W on In's site with added H near the interface of amorphous HfO2 on amorphous In3GaZn2O8, 3.0 Å into the amorphous In3GaZn2O8 from interface 1 / HSE06 (remark: one site in one model) / net spin moment (charge state +2) 0.00 μB
CH3CH2CHC/Ir(211) / r2SCAN+rVV10//rev-vdW-DF2 (remark: the same calculation in rev-vdW-DF2 missed its lab check) / formation energy (against CH4(g) and H2(g)) 2.44 eV